Computed values

With r2SCAN+rVV10, we obtain for an N atom (in C6H18N3Zr; bonded to 2 C and Zr) of the adsorbed product of the step Zr(NMe2)4 → Zr(NMe2)3* + NMe2* on bare (100) face of TiN (surface coverage 0.86 nm⁻²) (remark: the program warned about the relaxation's electronic state; the product may have lower forms) a smallest bond length d(N–C) of 1.44 Å, a largest bonded N–C distance of 1.45 Å, a r(N-Zr) of 2.05 Å and a z − z(top heavy atom of the adsorbate-free surface) of 3.5 Å. With r2SCAN+rVV10, we obtain for an N atom (bonded to 2 C and Hf, and to Si of the surface) of intact adsorbed Hf(NEt2)4 on amorphous SiO₂ with a surface fluorine density of 4.1 nm⁻² (surface coverage 0.69 nm⁻²) (remark: one small patch, and a learned potential made the glass; the surface is metastable, as it has a lower form) a smallest bond length d(N–C) of 1.49 Å, a largest bonded N–C distance of 1.51 Å, a r(N-Hf) of 2.31 Å, a N–Si bond length to the surface of 1.90 Å and a z − z(top heavy atom of the adsorbate-free surface) of 0.6 Å. Calculations on an N atom (bonded to 2 C and Al, and to Ru of the surface; one of 2 alike) of intact adsorbed Al(NMe2)3 on Ru(0001) with one fcc-bound H atom per top-layer Ru atom (surface coverage 0.99 nm⁻²) with r2SCAN+rVV10 (remark: a bond of the surface opens) yield a smallest bond length d(N–C) of 1.46 Å, a largest bonded N–C distance of 1.47 Å, a r(N-Al) of 1.89 Å, a N–Ru bond length to the surface of 2.53 Å and a z − z(top heavy atom of the adsorbate-free surface) of 2.6 Å. With r2SCAN+rVV10, we obtain for an N atom (bonded to 2 C and Sn, and to W of the surface; one of 2 alike) of intact adsorbed Sn(NMe2)4 on bare W(110) (coverage 0.88 per nm²) (remark: at best metastable, as a reacted form is lower) a smallest bond length d(N–C) of 1.45 Å, a largest bonded N–C distance of 1.46 Å, a r(N-Sn) of 2.28 Å, a N–W bond length to the surface of 2.23 Å and a z − z(top heavy atom of the adsorbate-free surface) of 2.3 Å. Calculations on an N atom (bonded to 2 C and Hf, and to Mo of the surface; one of 3 alike) of intact adsorbed Hf(NEtMe)4 on bare Mo(110) slab (surface coverage 0.65 nm⁻²) with r2SCAN+rVV10 yield a smallest bond length d(N–C) of 1.47 Å, a largest bonded N–C distance of 1.48 Å, a r(N-Hf) of 2.16 Å, a N–Mo bond length to the surface of 2.35 Å and a z − z(top heavy atom of the adsorbate-free surface) of 2.5 Å. Calculations on an N atom (in C6H18HfN3; bonded to 2 C and Hf) of the adsorbed product of the step Hf(NMe2)4 → Hf(NMe2)3* + NMe2* on bare (010) β-Ga₂O₃ (surface coverage 0.73 nm⁻²) with r2SCAN+rVV10 (remark: the surface is metastable, as it has a lower form; the product may have lower forms) yield a smallest bond length d(N–C) of 1.44 Å, a largest bonded N–C distance of 1.45 Å, a r(N-Hf) of 2.05 Å and a z − z(top heavy atom of the adsorbate-free surface) of 3.7 Å. With r2SCAN+rVV10, we obtain for an N atom (in C5H15N2Sn; bonded to 2 C and Sn, and to Zn of the surface) of the adsorbed product of the step O-H* + SnMe(NMe2)3 → O-SnMe(NMe2)2* + HNMe2 on hydroxylated wurtzite ZnO(0001) surface with 5.6 OH per nm² in bridge sites (surface coverage 0.92 nm⁻²) (remark: the slab has an unscreened polarization field; the product may have lower forms) a smallest bond length d(N–C) of 1.46 Å, a largest bonded N–C distance of 1.47 Å, a r(N-Sn) of 2.22 Å, a N–Zn bond length to the surface of 2.04 Å and a z − z(top heavy atom of the adsorbate-free surface) of 0.9 Å.